[r2SCAN shifted to the HSE06 gap + SOC] rhombohedral SrTl2Te2 (R-3m): static refractive index n(0) = 3.09, clamped-ion dielectric permittivity ε(∞) = 9.58, refractive index at 589 nm = 3.81, optical anisotropy Δn in the long-wavelength limit = 0.156, Δn at 589 nm = 0.251, E_onset (direct absorption, α = 1/μm) = 1.54 eV
[r2SCAN+rVV10 shifted to the HSE06 gap] trigonal InMgTlCl6 (P-31c): static refractive index n(0) = 1.79, clamped-ion dielectric permittivity ε(∞) = 3.22, refractive index at 589 nm = 1.83, optical anisotropy Δn in the long-wavelength limit = 0.011, Δn at 589 nm = 0.013, ν_d = 29